Simulation summary

- C₆H₄BrNO [No. 4], external pressure of 4 GPa: r2SCAN+D3(BJ) calculated Eg^dir 1.004 eV